polar orthorhombic (Pca21) Hf0.5Zr0.5O2 with uncompensated vacancies on 1.56% of the O sites ((001) film at -2% biaxial strain, one quasi-random Hf16Zr16O63 cell, single domain, axis 1 the long one and 3 along the polarization as counted from fluorite) was studied in r2SCAN+rVV10, where its clamped-ion contribution to the piezoelectric constant e33 equals 0.69 C/m2, its piezoelectric tensor component e33, internal-displacement contribution equals -1.78 C/m2 and its C33 (clamped-ion) equals 446 GPa.
B-doped wurtzite AlN with B on 16.7% of cation sites ((0001) film at -2% biaxial strain, one quasi-random Al40B8N48 cell, single domain) was studied in r2SCAN+rVV10 (remark: linear only in small strains; functionals disagree widely), where its clamped-ion contribution to the piezoelectric constant e33 equals -0.59 C/m2 and its piezoelectric tensor component e33, internal-displacement contribution equals -0.27 C/m2.
Within r2SCAN+rVV10, polar orthorhombic (Pca21) ZrO2 with La on 6.25% of the cation sites and Mo on 3.12% of the cation sites (stress-free, one quasi-random Zr29La2MoO64 cell, single domain, axis 1 the long one and 3 along the polarization as counted from fluorite) is found to have a clamped-ion contribution to the piezoelectric constant e33 of 0.65 C/m2, a piezoelectric tensor component e33, internal-displacement contribution of -2.90 C/m2 and a C33 (clamped-ion) of 414 GPa.
wz-AlN:Zn,V with 16.7% Zn and 8.33% V as percentages of all cation sites (stress-free, one quasi-random Al36Zn8V4N48 cell, single domain) was studied in r2SCAN+rVV10 (remark: the gap is narrow, which makes responses unsure), where its clamped-ion contribution to the piezoelectric constant e33 equals -0.65 C/m2, its piezoelectric tensor component e33, internal-displacement contribution equals 2.03 C/m2 and its C33 (clamped-ion) equals 453 GPa.
wz-GaN:Mg,Nb with 25% Mg and 12.5% Nb as percentages of all cation sites (stress-free, one quasi-random Ga30Mg12Nb6N48 cell, single domain) was studied in r2SCAN+rVV10, where its clamped-ion contribution to the piezoelectric constant e33 equals -0.79 C/m2, its piezoelectric tensor component e33, internal-displacement contribution equals 2.08 C/m2 and its C33 (clamped-ion) equals 389 GPa.
Within r2SCAN+rVV10, polar orthorhombic (Pca21) ZrO2 with Sc on 6.25% of the cation sites and Nb on 6.25% of the cation sites (stress-free, one quasi-random Zr28Sc2Nb2O64 cell, single domain, axis 1 the long one and 3 along the polarization as counted from fluorite) is found to have a clamped-ion contribution to the piezoelectric constant e33 of 0.66 C/m2, a piezoelectric tensor component e33, internal-displacement contribution of -2.33 C/m2 and a C33 (clamped-ion) of 424 GPa.
Within r2SCAN+rVV10, the polar Pca2₁ phase of Hf0.5Zr0.5O2 with 6.25 cat.% Y and compensating vacancies on 1.56% of O sites ((001) film at -2% biaxial strain, one quasi-random Hf15Zr15Y2O63 cell, single domain, axis 1 the long one and 3 along the polarization as counted from fluorite) is found to have a clamped-ion contribution to the piezoelectric constant e33 of 0.64 C/m2, a piezoelectric tensor component e33, internal-displacement contribution of -1.55 C/m2 and a C33 (clamped-ion) of 449 GPa.
Within r2SCAN+rVV10, wz-AlN:Mg,Sn with 4.17% Mg and 4.17% Sn as percentages of all cation sites (stress-free, one quasi-random Al44Mg2Sn2N48 cell, single domain) is found to have a clamped-ion contribution to the piezoelectric constant e33 of -0.43 C/m2, a piezoelectric tensor component e33, internal-displacement contribution of 1.96 C/m2 and a C33 (clamped-ion) of 460 GPa.
strontium-substituted ZrO2 in the ferroelectric o-phase (Pca21) with a cation doping level of 6.25%, a compensating vacancy concentration of 3.12% of O sites and sequential dopant filling of adjacent (001) cation layers (stress-free, Zr30Sr2O62 cell, single domain, axis 1 the long one and 3 along the polarization as counted from fluorite) was studied in r2SCAN+rVV10 (remark: functionals disagree widely), where its clamped-ion contribution to the piezoelectric constant e33 equals 0.53 C/m2 and its piezoelectric tensor component e33, internal-displacement contribution equals -1.83 C/m2.
Within r2SCAN+rVV10, w-Al0.67Sc0.33N with 8.33% P on the anion sublattice (stress-free, one quasi-random Al32Sc16P4N44 cell, single domain) is found to have a clamped-ion contribution to the piezoelectric constant e33 of -0.52 C/m2, a piezoelectric tensor component e33, internal-displacement contribution of 2.39 C/m2 and a C33 (clamped-ion) of 360 GPa.
Within r2SCAN+rVV10, Gd-doped wurtzite AlN with Gd on 33.3% of cation sites ((0001) film at 0% biaxial strain, one quasi-random Al32Gd16N48 cell, single domain) is found to have a clamped-ion contribution to the piezoelectric constant e33 of -0.60 C/m2, a piezoelectric tensor component e33, internal-displacement contribution of 2.41 C/m2 and a C33 (clamped-ion) of 357 GPa.
zirconium-doped Pca2_1 HfO2 (25% of cation sites) with the dopants filling neighbouring cation planes perpendicular to the polar c axis successively (stress-free, Hf24Zr8O64 cell, single domain, axis 1 the long one and 3 along the polarization as counted from fluorite) was studied in r2SCAN+rVV10, where its clamped-ion contribution to the piezoelectric constant e33 equals 0.63 C/m2, its piezoelectric tensor component e33, internal-displacement contribution equals -2.08 C/m2 and its C33 (clamped-ion) equals 447 GPa.
Within r2SCAN+rVV10, Gd-doped wurtzite Ga0.75Sc0.25N with Gd on 4.17% of cation sites (stress-free, one quasi-random Ga34Sc12Gd2N48 cell, single domain) is found to have a clamped-ion contribution to the piezoelectric constant e33 of -0.87 C/m2, a piezoelectric tensor component e33, internal-displacement contribution of 2.54 C/m2 and a C33 (clamped-ion) of 367 GPa.
Within r2SCAN+rVV10, polar orthorhombic (Pca21) HfO2 with Ce on 6.25% of the cation sites ((111) film at -1% biaxial strain, one quasi-random Hf30Ce2O64 cell, single domain, axis 1 the long one and 3 along the polarization as counted from fluorite) is found to have a clamped-ion contribution to the piezoelectric constant e33 of 0.63 C/m2, a piezoelectric tensor component e33, internal-displacement contribution of -2.21 C/m2 and a C33 (clamped-ion) of 456 GPa.
the polar Pca2₁ phase of Hf0.5Zr0.5O2 with 12.5 cat.% Gd and compensating vacancies on 3.12% of O sites ((111) film at -2% biaxial strain, one quasi-random Hf14Zr14Gd4O62 cell, single domain, axis 1 the long one and 3 along the polarization as counted from fluorite) was studied in r2SCAN+rVV10, where its clamped-ion contribution to the piezoelectric constant e33 equals 0.50 C/m2, its piezoelectric tensor component e33, internal-displacement contribution equals -1.69 C/m2 and its C33 (clamped-ion) equals 439 GPa.
wurtzite AlN with Zn on 25% of the cation sites and W on 8.33% of the cation sites (stress-free, one quasi-random Al32Zn12W4N48 cell, single domain) was studied in r2SCAN+rVV10 (remark: the gap is narrow, which makes responses unsure), where its clamped-ion contribution to the piezoelectric constant e33 equals -0.65 C/m2, its piezoelectric tensor component e33, internal-displacement contribution equals 1.99 C/m2 and its C33 (clamped-ion) equals 446 GPa.
wurtzite AlN with Zn on 4.17% of the cation sites and Si on 4.17% of the cation sites (stress-free, one quasi-random Al44Zn2Si2N48 cell, single domain) was studied in r2SCAN+rVV10, where its clamped-ion contribution to the piezoelectric constant e33 equals -0.46 C/m2, its piezoelectric tensor component e33, internal-displacement contribution equals 1.91 C/m2 and its C33 (clamped-ion) equals 479 GPa.
wz-GaN:Li,Ti with 12.5% Li and 25% Ti as percentages of all cation sites (stress-free, one quasi-random Ga30Ti12Li6N48 cell, single domain) was studied in r2SCAN+rVV10 (remark: functionals disagree widely), where its clamped-ion contribution to the piezoelectric constant e33 equals -0.95 C/m2 and its piezoelectric tensor component e33, internal-displacement contribution equals 2.33 C/m2.
Within r2SCAN+rVV10, Lu-doped wurtzite AlN with Lu on 16.7% of cation sites ((0001) film at -1% biaxial strain, one quasi-random Al40Lu8N48 cell, single domain) is found to have a clamped-ion contribution to the piezoelectric constant e33 of -0.53 C/m2, a piezoelectric tensor component e33, internal-displacement contribution of 2.14 C/m2 and a C33 (clamped-ion) of 431 GPa.
Within r2SCAN+rVV10, wz-ZnO:Na,Al with 4.17% Na and 4.17% Al as percentages of all cation sites (stress-free, one quasi-random Zn44Na2Al2O48 cell, single domain) is found to have a clamped-ion contribution to the piezoelectric constant e33 of -0.63 C/m2, a piezoelectric tensor component e33, internal-displacement contribution of 1.93 C/m2 and a C33 (clamped-ion) of 308 GPa.
polar orthorhombic (Pca21) HfO2 with Ga on 12.5% of the cation sites and Ta on 12.5% of the cation sites (stress-free, one quasi-random Hf24Ga4Ta4O64 cell, single domain, axis 1 the long one and 3 along the polarization as counted from fluorite) was studied in r2SCAN+rVV10 (remark: functionals disagree widely), where its clamped-ion contribution to the piezoelectric constant e33 equals 0.58 C/m2 and its piezoelectric tensor component e33, internal-displacement contribution equals -2.41 C/m2.
Within r2SCAN+rVV10, the polar Pca2₁ phase of Hf0.5Zr0.5O2 with 3.12 cat.% Mg and compensating vacancies on 1.56% of O sites ((001) film at +2% biaxial strain, one quasi-random Zr16Hf15MgO63 cell, single domain, axis 1 the long one and 3 along the polarization as counted from fluorite) is found to have a clamped-ion contribution to the piezoelectric constant e33 of 0.56 C/m2, a piezoelectric tensor component e33, internal-displacement contribution of -2.53 C/m2 and a C33 (clamped-ion) of 414 GPa.
the polar Pca2₁ phase of Hf0.5Zr0.5O2 with 12.5 cat.% Ga and compensating vacancies on 3.12% of O sites ((111) film at 0% biaxial strain, one quasi-random Hf14Zr14Ga4O62 cell, single domain, axis 1 the long one and 3 along the polarization as counted from fluorite) was studied in r2SCAN+rVV10, where its clamped-ion contribution to the piezoelectric constant e33 equals 0.45 C/m2, its piezoelectric tensor component e33, internal-displacement contribution equals -1.73 C/m2 and its C33 (clamped-ion) equals 435 GPa.
polar o-Hf0.5Zr0.5O2 with 6.25% of the cations replaced by Ge ((001) film at -1% biaxial strain, one quasi-random Hf15Zr15Ge2O64 cell, single domain, axis 1 the long one and 3 along the polarization as counted from fluorite) was studied in r2SCAN+rVV10, where its clamped-ion contribution to the piezoelectric constant e33 equals 0.61 C/m2, its piezoelectric tensor component e33, internal-displacement contribution equals -2.08 C/m2 and its C33 (clamped-ion) equals 455 GPa.
Within r2SCAN+rVV10, polar orthorhombic HfO2 (space group Pca2₁) ((111) film at -3% biaxial strain, single domain, axis 1 the long one and 3 along the polarization as counted from fluorite) is found to have a clamped-ion contribution to the piezoelectric constant e33 of 0.63 C/m2, a piezoelectric tensor component e33, internal-displacement contribution of -2.70 C/m2 and a C33 (clamped-ion) of 490 GPa.
Within r2SCAN+rVV10, polar orthorhombic (space group No. 29) HfO2 co-substituted with Al (6.25% of cation sites) and Y (6.25% of cation sites) plus compensating O-site vacancies (3.12% of O sites) (stress-free, one quasi-random Hf28Al2Y2O62 cell, single domain, axis 1 the long one and 3 along the polarization as counted from fluorite) (remark: the polar phase is strongly distorted) is found to have a clamped-ion contribution to the piezoelectric constant e33 of 0.36 C/m2, a piezoelectric tensor component e33, internal-displacement contribution of -1.03 C/m2 and a C33 (clamped-ion) of 466 GPa.
the polar Pca2₁ phase of Hf0.5Zr0.5O2 with 6.25 cat.% Ba and compensating vacancies on 3.12% of O sites ((111) film at -2% biaxial strain, one quasi-random Hf15Zr15Ba2O62 cell, single domain, axis 1 the long one and 3 along the polarization as counted from fluorite) was studied in r2SCAN+rVV10, where its clamped-ion contribution to the piezoelectric constant e33 equals 0.55 C/m2, its piezoelectric tensor component e33, internal-displacement contribution equals -3.03 C/m2 and its C33 (clamped-ion) equals 427 GPa.
Within r2SCAN+rVV10, wurtzite GaN with Er on 25% of the cation sites (stress-free, one quasi-random Ga36Er12N48 cell, single domain) is found to have a clamped-ion contribution to the piezoelectric constant e33 of -0.82 C/m2, a piezoelectric tensor component e33, internal-displacement contribution of 2.40 C/m2 and a C33 (clamped-ion) of 370 GPa.
Within r2SCAN+rVV10, polar orthorhombic Hf0.5Zr0.5O2 doped with 6.25% Y (cation-site basis) with both compensating (1.56%) and uncompensated (3.12%) vacancies on the O sites (stress-free, one quasi-random Hf15Zr15Y2O61 cell, single domain, axis 1 the long one and 3 along the polarization as counted from fluorite) is found to have a clamped-ion contribution to the piezoelectric constant e33 of 0.58 C/m2, a piezoelectric tensor component e33, internal-displacement contribution of -2.28 C/m2 and a C33 (clamped-ion) of 417 GPa.
polar orthorhombic ZrO2 (space group Pca2₁) ((111) film at -2% biaxial strain, single domain, axis 1 the long one and 3 along the polarization as counted from fluorite) was studied in r2SCAN+rVV10, where its clamped-ion contribution to the piezoelectric constant e33 equals 0.66 C/m2, its piezoelectric tensor component e33, internal-displacement contribution equals -2.87 C/m2 and its C33 (clamped-ion) equals 441 GPa.
wz-ZnO:Na,Ga with 25% Na and 25% Ga as percentages of all cation sites (stress-free, one quasi-random Zn24Na12Ga12O48 cell, single domain) was studied in r2SCAN+rVV10 (remark: the gap is narrow, which makes responses unsure), where its clamped-ion contribution to the piezoelectric constant e33 equals -0.45 C/m2, its piezoelectric tensor component e33, internal-displacement contribution equals 1.69 C/m2 and its C33 (clamped-ion) equals 278 GPa.
polar orthorhombic (Pca21) HfO2 with Sc on 12.5% of the cation sites and compensating vacancies on 3.12% of the O sites ((001) film at -2% biaxial strain, one quasi-random Hf28Sc4O62 cell, single domain, axis 1 the long one and 3 along the polarization as counted from fluorite) was studied in r2SCAN+rVV10, where its clamped-ion contribution to the piezoelectric constant e33 equals 0.55 C/m2, its piezoelectric tensor component e33, internal-displacement contribution equals -1.12 C/m2 and its C33 (clamped-ion) equals 468 GPa.